Calculated properties

At the LAK on r2SCAN geometries level, a Zn atom (bonded to 4 O; to 5 O without the defect; 2.53 Å from the defect) at interstitial H (charge -1; as a hydroxyl; nearest metals In at 2.5 Å, Zn at 2.5 Å, In at 2.8 Å, Ga at 2.9 Å and In at 3.0 Å) in low-density a-InGaZnO4 model with ρ = 4.75 g·cm⁻³ (remark: such values missed their lab check; a learned potential made the glass; metals trap two of the electrons, and in HSE06 such forms are almost never as stable as charge +1) shows a C_Q (e²qQ/h) of ⁶⁷Zn of -21.3 MHz.